Task: estimate the r²SCAN+rVV10 result for the band of the C-H stretch of CH bonded to two C and O (one mode per cell) at the reacting site after the step O-SiMe3* + AlMe2(OiPr) → O-AlMe(OiPr)* + SiMe4 (earlier: SiMe3(NMe2) binds at O-H and loses NMe2 as HNMe2) on α-cristobalite SiO2(101) with 4.9 single silanols per nm² (1.6 nm² cell) (remark: such values missed their lab check in r2SCAN+rVV10; the product may have lower forms).
Answer: harm. freq. 2944 cm^-1, ν_anh (Morse estimate) 2801 cm^-1 and harmonic wavenumber after deuteration (H → D) 2165 cm^-1